Calculated properties

Formula	Symmetry	System	Theory	Work function φ [eV]
(010) WIrRh surface	P21/m, No. 11	film 10.8 angstroms in thickness	HSE06	5.12